At the r²SCAN level, the (110) surface of Co2CrAl (Fm-3m) (ending in Co2CrAl over Co2CrAl) shows a surface energy of 2.63 J/m2.